V2AlC MAX phase (P63/mmc), neutral Al vacancy (Vac_Al), 32-atom supercell, referenced to the pure elements by PET-MAD-S 1.6 (machine-learned potential) → defect formation energy 3.12 eV
NbMoS2Se2 (P-6m2), neutral Mo vacancy (V_Mo), 24-atom supercell, referenced to the pure elements by optB88-vdW (remark: doubtful: it includes the strain energy of another functional's geometry) → defect formation energy 4.73 eV